Simulation summary

| compound | space group | functional | result |
|---|---|---|---|
| ordered In0.25Ga0.25Al0.5Sb0.5As0.5 | Cm | DFT (PBEsol) | average distance d_avg from As to the 6 nearest atoms 2.709 Å; average distance d_avg from Sb to the 6 nearest atoms 2.906 Å |
| As1 Ca3 La3 P2 S3 | Cm | hybrid DFT (HSE06) | average distance d_avg from As to the 6 nearest atoms 2.969 Å; average distance d_avg from P to the 6 nearest atoms 2.931 Å |
| As1 Bi3 Mg2 Sn4 | Cm | DFT (PBEsol) | average distance d_avg from As to the 6 nearest atoms 2.931 Å; average distance d_avg from Bi to the 6 nearest atoms 3.161 Å |
| As2 Ca3 La3 P1 S3 | Cm | hybrid DFT (HSE06) | average distance d_avg from As to the 6 nearest atoms 2.976 Å; average distance d_avg from P to the 6 nearest atoms 2.937 Å |